Computed values

Calculations on Si2H6* → SiH3SiH2* + H* on Cu(111) with rev-vdW-DF2 (remark: it probably has a faster way to split) yield a breaking Si-H bond distance at the TS of 2.06 Å, a magnitude of the imaginary vibrational wavenumber at the saddle point, slab kept rigid of 533 cm^-1, a transition-state net Bader charge of the adsorbate of -0.02 e and a ZPVE correction to the forward barrier height of -0.09 eV.
Calculations on the Cl–Au pair (neutral atoms, isolated) (for the lowest-energy unrestricted determinant found) with scalar-relativistic r2SCAN yield a ⟨S²⟩(R = 0.7 Å) of 0.06, a ⟨S²⟩(R = 0.8 Å) of 0.00, a ⟨S²⟩(R = 0.9 Å) of 0.00, a ⟨S²⟩(R = 1 Å) of 0.00, a ⟨S²⟩(R = 1.1 Å) of 0.00 and a ⟨S²⟩(R = 1.2 Å) of 0.00.
With hybrid DFT (HSE06), we obtain for the B(Si)-Sb(Si) complex in diamond cubic silicon (lowest formation energy configuration for each q) an algebraically smallest eigenvalue of P_ij, the elastic dipole tensor, in the 0 charge state (positive if the crystal expands) of -4.2 eV, a P_2 (q = 0), elastic dipole tensor eigenvalue with P_1 ≤ P_2 ≤ P_3 (positive for expansion) of -4.2 eV and a largest eigenvalue of the defect force-dipole tensor at charge 0 (positive when the defect expands the lattice) of -2.7 eV.
With rev-vdW-DF2//r2SCAN+rVV10, we obtain for CF4 on AlN(0001) where each top Al atom carries either NH2 (three in four) or NH3 (one in four) (molecular adsorption, coverage 1.00 nm⁻²) (remark: not checked against measurements; the slab has an unscreened polarization field) an electronic adsorption energy ΔE_ads, exothermic negative of -0.15 eV.
Calculations on the C(O) defect in monoclinic hafnium oxide (at the O site with 3 Hf neighbors (average distance 2.08 Å), spin moment 0 μB in the +2 charge state and 1 μB in the +1 charge state, with the +2 charge state in a metastable structure) with DD-r2SCAN (remark: one charge is never the lowest (negative U); the spin is unsure; a lower electronic state was found; the host also self-traps holes; such values missed their lab check) yield a vertical emission energy for radiative capture of a hole by the defect in charge state +1 of 1.79 eV and a vertical valence-band-to-defect transition energy, initial charge +2 of 4.36 eV.
With DFT (PBEsol), we obtain for interstitial C at the Si-terminated NiSi2(111)–Ta-terminated WC-type TaN(0001) coincidence boundary (0.88 nm² of interface per solute atom, surface cell ratio 7:12, relative rotation 10.9°, residual TaN strain -1% / -1%) (remark: not checked against measurements; an idealized interface, with no sites tried inside the TaN) an energy of the solute at its most stable segregation site minus that at an interstitial site in bulk NiSi2 of -2.64 eV.
With DFT (r2SCAN), we obtain for the B(Si)-Ga(Si) complex in alpha-quartz silica (space group P3_221) (charge -1, C1 symmetry, atom: the defect's B, with 4 O as neighbours) an Einstein frequency along the stiffest axis (all other atoms fixed) of 902 cm^-1, a middle principal Einstein frequency of the atom with the rest of the lattice held fixed of 773 cm^-1 and a lowest vibrational wavenumber from the single-atom partial Hessian (all other atoms frozen) of 661 cm^-1.
With r2SCAN + Boltzmann transport with a constant mean free path, we obtain for AgInLi2 (space group F-43m) (relaxed using the r2SCAN functional) (remark: not checked against measurements) a Δρ_⊥/ρ_0 (orbital, averaged over three axes, Bλ = 100 T·nm) of 0.47 %, a Δρ_⊥/ρ_0 (orbital, averaged over three axes, Bλ = 1000 T·nm) of 18 %, a longitudinal Lorentz-force magnetoresistance Δρ/ρ_0 (three-axis mean, B × mean free path = 100 T nm) of 0.30 % and a longitudinal Lorentz-force magnetoresistance Δρ/ρ_0 (three-axis mean, B × mean free path = 1000 T nm) of 9.6 %.
Calculations on the gas-phase reaction SeH(SiMe3) → SeH + SiMe3 with PBE0-D3(BJ) yield a bond dissociation enthalpy at 298 K of 338.3 kJ/mol and an entropy of reaction at 298 K and 1 bar of 144 J/(mol K).
Calculations on the O-site N dopant in a-Ga2O3 (at the oxygen site with four gallium nearest neighbours at 1.86, 1.94, 2.05 and 2.08 Å prior to defect formation) with DFT (r2SCAN) (remark: a learned potential made the glass; not checked against measurements, and a related check on crystals missed; one site in one model) yield a (-/+) level relative to the valence band maximum of 1.32 eV.
Calculations on thermal ALD of RuSi on Ru/Si-terminated CsCl-type RuSi(110) from RuH2(PF3)4, then SiH3CH3 (doses: 10 Pa for 2 s then 100 Pa for 10 s, with 5 s purges) with a mean-field microkinetic model on rev-vdW-DF2 (worse than guessing on published processes) (remark: this model missed its lab check; growth from the precursor alone may be false; saturation is unsure, as dense layers rebuild the surface; no growth of RuSi, with solid C favoured; that may be false, as this functional puts deposition too far uphill; the precursor alone deposits more if its residues can form a compound) yield a net growth per cycle of ruthenium at a deposition temperature of 300 °C of 0.00 atoms/nm², a net growth per cycle of silicon at a deposition temperature of 300 °C of 0.00 atoms/nm², a net growth per cycle of ruthenium at a deposition temperature of 400 °C of 0.00 atoms/nm² and a net growth per cycle of silicon at a deposition temperature of 400 °C of 0.00 atoms/nm².
Calculations on polar orthorhombic (Pca21) Hf0.5Zr0.5O2 ((011) film at +3% biaxial strain, one quasi-random Hf16Zr16O64 cell) with DFT (PBEsol) (remark: not checked against measurements) yield an average clamped static dielectric constant of 28.6, a through-thickness static dielectric constant at fixed strain of 28.6, an ε_∞ (mean) of 5.30, a static dielectric tensor component ε_11 at fixed strain, with 1 along the long axis a of 23.4, a clamped static relative permittivity along b of 31.0 and a static dielectric constant along the polar c axis at fixed strain of 31.2.